Calculated properties

tetragonal Zn<sub>3</sub>GaO<sub>4</sub> (I-42m, #121), neutral Ga-on-Zn antisite (GaZn) (site 1 of 2), 32-atom cell, chemical potentials of the pure elements; r2SCAN meta-GGA; defect formation energy 0.98 eV
trigonal RbKSn<sub>2</sub>Bi<sub>2</sub> (P3m1, #156), neutral Sn-site vacancy (VSn) (site 1 of 2), 24-atom cell, chemical potentials of the pure elements; r2SCAN meta-GGA (remark: doubtful); defect formation energy 1.38 eV
orthorhombic K<sub>2</sub>PdF<sub>3</sub>Cl (Amm2, #38), neutral Pd-site vacancy (VPd), 28-atom cell, chemical potentials of the pure elements; r2SCAN+rVV10 (remark: doubtful: it includes the strain energy of another functional's geometry); defect formation energy 3.58 eV
monoclinic TiZr<sub>2</sub>TaSe<sub>8</sub> (C2/m, #12), neutral Se-site vacancy (VSe) (site 3 of 4), 24-atom cell, chemical potentials of the pure elements; optB88-vdW (remark: doubtful: it includes the strain energy of another functional's geometry); defect formation energy 2.89 eV